Calculated properties

In3PdSr (I4mm); r2SCAN meta-GGA; volume: 25.7 Å³ per atom
ordered Ba0.5Ca0.5Pt2 (F-43m); r2SCAN meta-GGA; plasma frequency: 4.16 eV; rms Fermi velocity: 4.12 ×10⁵ m/s; resistivity times mean free path: 13.3 ×10⁻¹⁶ Ω m²
Ag3Zn (I4/mmm); r2SCAN meta-GGA; mean Bader charge (Ag): -0.11 e; mean Bader charge (Zn): 0.33 e
ordered Cs1.5K0.5MnCl4 (P-3m1); r2SCAN+U+rVV10 shifted to the HSE06 gap; onset of direct absorption at 1 per μm: 5.59 eV; calculated onset above band gap: 0.18 eV; onset of direct absorption at 10 per μm: 6.79 eV; direct absorption at 589 nm: 0.00 per μm; efficiency of an ideal solar cell 0.5 μm thick by direct absorption: 0.0 %